Task: estimate the r2SCAN result for Pb₃ZrTiSnO₉ (Cm, No. 8) ((010) in-plane biaxial strain of -1.5%).
Answer: average volume per atom 13.5 A^3/atom

Task: estimate the PBEsol result for Ta₃NbRu₄ (I4/mmm, No. 139).
Answer: average volume per atom 15.5 A^3/atom

Q: What does r2SCAN give for Rh₇Al (Fm3̄m, No. 225) ((001) in-plane biaxial strain of -0.75%)?
A: The average volume per atom is 13.6 A^3/atom.

Task: estimate the r2SCAN result for Ga₅ScN₆ (Pmm2, No. 25).
Answer: average volume per atom 11.9 A^3/atom